First-principles data

- FeLi3NbO5 (space group P1, no. 1): r2SCAN+U lower of the donor d fraction at the top of the valence band and the acceptor d fraction at the bottom of the conduction band 68 %